Task: estimate the PBEsol ΔSCF on r2SCAN+rVV10 geometries result for an O atom (in C4H9O2Sb; bonded to C and Sb; accepting an H bond from O; one of 2 alike) of the adsorbed product of the step O-Sb(OEt)2* + H → O-Sb(OEt)(OCHMe)* + H2 (earlier: Sb(OEt)3 binds at O-H and loses OEt as EtOH) on (101)-oriented α-cristobalite SiO2 with a single-silanol surface concentration of 4.9 × 10¹⁴ cm⁻² (coverage 0.61 per nm²) (remark: its lab check passed, but had no case like this; the product may have lower forms; less sure, as electrons probably drifted into a level that the hole pulls down).
Answer: binding energy Eb of the oxygen 1s level with respect to the vacuum level of the surface without adsorbates (calibrated to one measured line) 537.31 eV and O 1s core-level shift with respect to the substrate line -0.63 eV

Q: What does r2SCAN ΔSCF on r2SCAN+rVV10 geometries give for a surface O atom (bonded to 2 H and Hf; donating an H bond to O; 0.2 Å below the adsorbate-free surface's top heavy atom) beside intact adsorbed MoO2Cl2 on hydroxylated m-HfO2(-111) with 2.3 terminal OH, 2.3 bridging OH and 2.3 H2O per nm² (coverage 0.76 per nm²) (remark: its lab check passed, but had no case like this; a bond of the surface opens)?
A: The binding energy Eb of the oxygen 1s level with respect to the vacuum level of the surface without adsorbates (calibrated to one measured line) is 538.44 eV, the O 1s core-level shift with respect to the substrate line is 3.70 eV, the initial-state contribution to the substrate-referenced oxygen 1s binding-energy shift is 1.92 eV and the O 1s final-state shift vs. the substrate line is 1.78 eV.